## gas-phase unimolecular decomposition of the RuCl3(OH) cation to RuCl2(OH) + Cl⁺
ωB97M-V//ωB97X-D3(BJ) results
remark: not checked against measurements; a ground state's spin is unsure
dissociation energy at 0 K: 5.84 eV

## gas-phase dissociation IrCp(C4H6)⁺ → IrCp⁺ + 1,3-C4H6, ligand: butadiene
ωB97M-V//ωB97X-D3(BJ) results
remark: not checked against measurements
dissociation energy at 0 K: 4.23 eV

## the gas-phase dissociation Ru(NMe2)3⁺ → Ru(NMe2)2 + NMe2⁺
ωB97M-V//ωB97X-D3(BJ) results
remark: not checked against measurements; a ground state's spin is unsure; the ion is taken intact, though it has a lower isomer
dissociation energy at 0 K: 5.32 eV

## dissociation of Ir(SiH3)(CO)4⁺ into Ir(SiH3)(CO)3 and CO⁺ in the gas phase
ωB97M-V//ωB97X-D3(BJ) results
remark: not checked against measurements
dissociation energy at 0 K: 7.53 eV

## bond cleavage in isolated Mo(CO)5(PF3)⁻ giving Mo(CO)4(PF3)⁻ + CO
ωB97M-V//ωB97X-D3(BJ) results
remark: not checked against measurements
dissociation energy at 0 K: 0.09 eV

## gas-phase dissociation YCl3(SMe2)⁺ → YCl3 + Me2S⁺
ωB97M-V//ωB97X-D3(BJ) results
remark: not checked against measurements
dissociation energy at 0 K: 0.49 eV

## the gas-phase dissociation NiCl2(OH2)⁻ (in loosely held pieces) → NiCl(OH2) + Cl⁻
ωB97M-V//ωB97X-D3(BJ) results
remark: not checked against measurements
dissociation energy at 0 K: 2.34 eV

## reaction Si(SiH3)F2⁺(g) → SiF2⁺(g) + SiH3(g)
ωB97M-V//ωB97X-D3(BJ) results
remark: not checked against measurements
dissociation energy at 0 K: 4.51 eV